When a Mg_In center in InVO₄-III is calculated with DD-RSH-CAM, the (+1/0) defect level above the top of the valence band is 1.33 eV, the donor ionization energy (+1/0) is 5.05 eV, the acceptor ionization energy (0/−1) is 1.86 eV and the (0/−1) defect level below the bottom of the conduction band is 4.51 eV.
When a Pm_Li center in LiGeBO₄ (I-4) is calculated with HSE06 (remark: further charges may be stable; 4f levels left out), the (+2/0) defect level above the top of the valence band is 4.49 eV and the (+2/0) defect level below the bottom of the conduction band is 2.30 eV.
We ran r²SCAN with HSE06 band edges on a Vac_Mg center in Ba₂MgSi₂O₇ (C2/c) (in the growth environment that most promotes this defect) and found that its midgap formation energy is 2.30 eV.
When a (11-20) slab of Te₂Se (R3m) (terminated by Te₂Se over Te₂Se, from the bulk band edges) is calculated with HSE06, the ionization potential is 5.24 eV.